r2SCAN run on rhombohedral Mg₇Pt₈Zn₂Ge₈ in R3m, #160 finished: E_form = -0.56 eV/atom
r2SCAN run on cubic SrMgHg₂ in Fm3̄m, #225 finished: flat-surface absorptance averaged over the solar spectrum = 20 %, localised surface plasmon Q factor (−ε_1/ε_2) for 633 nm light = 2.51, reflectance at 633 nm = 84 %, daylight transmittance at a film thickness of 10 nm = 51 %, polarization-dependent reflectance difference (633 nm) = 0 points